Simulation summary

the gas-phase protolysis Cu(iPr-amd) + (CH3)2NNH2 → Cu(CH3N(CH3)NH) + HiPr-amd (HiPr-amd: N,N'-diisopropylacetamidine, iPr-amd: N,N'-diisopropylacetamidinate) was studied in ωB97X-D3(BJ), where its Cu-N distance (reacting bond in the first reactant) equals 2.02 Å, its Cu-N Mayer bond order (reacting bond in the first reactant) equals 0.97, its Hirshfeld charge on the Cu in the first reactant equals 0.36 e, its H-N distance (reacting bond in the second reactant) equals 1.01 Å and its H-N Mayer bond order (reacting bond in the second reactant) equals 0.99.